r²SCAN run on Al2ZnSiO6 (P-31m) finished: density = 4.05 g/cm³, energy above competing phases = 206 meV/atom, cohesive energy = 5.77 eV/atom
r²SCAN run on DyZr3N2 (dysprosium zirconium nitride) (P2/m) finished: formation energy = -1.3 eV/atom
HSE06 run on hydrophilite (CaCl2) finished: calculated band gap = 7.0 eV [measured: band gap = 10.5 eV (single crystal, XPS and quantum yield)]
r2SCAN+rVV10 run on Sc2SnSe5 (scandium tin selenide) (P-1) finished: formation energy = -1.4 eV/atom
r2SCAN+rVV10 run on Nb4P3N (R-3m) finished: volume = 15 Å³/atom
r2SCAN+rVV10 run on SnAlGaMgAs4 (I-4) finished: formation energy = -0.4 eV/atom
r2SCAN+U run on MgFeInO4 (P2/m) finished: formation energy = -2.2 eV/atom
r²SCAN run on half-Heusler PdYSb finished: magnetic moment = 0.0 μB/atom